First-principles data

## half-Heusler LiZnP
DD-RSH-CAM with spin-orbit coupling results
computed difference between the lowest direct and fundamental band gaps (E_dir − Eg) in DD-RSH-CAM: 0.79 eV

## (331) cubic FeNi surface (space group Fd3̄m)
PBEsol results
surface energy γ: 2.6 J m-2

## TiSnSi (space group Fdd2)
r2SCAN results
mean atomic volume: 17 Å3/atom

## monoclinic CoIr₂S₅ (space group P2₁/m)
r2SCAN+rVV10 results
formation enthalpy: -0.5 eV per atom

## tetragonal Fe₃CoAl₆ (space group P4/mmm)
r2SCAN results
remark: the magnetic order is undecided
magnetic moment: 0.1 μB per atom

## orthorhombic GeIrF₈ (space group P2₁2₁2)
r2SCAN+rVV10 results
magnetic moment: 0.0 μB per atom

## monoclinic YRuClO₆ (space group Pc)
r2SCAN+rVV10 results
magnetic moment: 0.1 μB per atom

## cubic HfSb (space group P2₁3)
r2SCAN results
calculated density: 11.29 g/cc
E_compound − E_competing phases: 12 meV per atom
cohesive energy: 5.07 eV per atom
density of states at the Fermi energy: 0.40 per eV per atom

## orthorhombic ScCrF₅ (space group Pnma)
r2SCAN+U results
mean atomic volume: 15 Å3/atom

## cubic Mn₃Ni₂₄Ge₅ (space group Pm3̄m)
r2SCAN results
formation enthalpy: -0.2 eV per atom

## NbF4 (space group C2/m)
r2SCAN+rVV10 results
mean atomic volume: 11 Å3/atom

## Cu3Be2O5 (space group P42/mmc)
HSE06 results
mean atomic volume: 9 Å3/atom

## ReSi18N30H11 (space group P1)
HSE06 results
computed Eg^dir: 1.71 eV

## orthorhombic LiMn₂Pd₃ (space group Pmmm)
r2SCAN results
largest atomic magnetic moment: 4.13 Bohr magnetons
saturation magnetic polarisation Js: 0.00 T
absolute spin polarisation at the Fermi level: 0.00 %
min(E_non-FM) − EFM: -77 meV per magnetic atom

## monoclinic Au₂RuO₅ (space group P2₁/c)
r2SCAN+rVV10 results
calculated density: 9.95 g/cc
E_compound − E_competing phases: 54 meV per atom
cohesive energy: 4.09 eV per atom
density of states at the Fermi energy: 0.12 per eV per atom

## Fe11V8O30 (space group P-1)
r2SCAN+U results
bulk elastic modulus: 181 GPa

## WN2 (space group Pn-3m)
r2SCAN results
formation enthalpy: -0.1 eV per atom

## hexagonal LaPdSn (space group P6̄2m)
r2SCAN results
bulk elastic modulus: 88 GPa

## monoclinic Tl₂Ge₂S₅ (space group C2/c)
r2SCAN results
computed bandgap energy: 2.4 eV
experimental value: Tl2Ge2S5 (phase not stated): band gap 2.6 eV

## HfTi2O5 (space group Cmcm)
r2SCAN+U results
calculated density: 5.76 g/cc
E_compound − E_competing phases: 26 meV per atom

## V7CrGa4N4 (space group P63mc), double counting: following, bands: pbesol, kelvin: 600
PBEsol+DMFT at 600 K results
magnetic-ion share of the DMFT DOS at the gap edge where that share is smaller (0 if gapless or if a wide band sets the gap): 0.00 %

## (110) monoclinic K₂AsSe₃ surface (space group C2/m)
r2SCAN+rVV10 results
E_vac − E_VBM: 4.6 eV

## (101̄) monoclinic SnTeSe surface (space group P2₁/m)
r2SCAN+rVV10 results
workfunction: 4.7 eV

## CuCr3S5 (space group Pna21)
r2SCAN results
bulk elastic modulus: 87 GPa